Simulation summary

InB<sub>3</sub>N<sub>4</sub> (space group No. 44) | PET-MAD-S 1.6+D3(BJ) (machine-learned potential) (remark: without LO-TO splitting) | highest Γ-point phonon frequency: 1661 cm-1
CsCl-type HgMn | GGA-PBEsol (remark: not the ground state; without LO-TO splitting) | highest Γ-point phonon frequency: 160 cm-1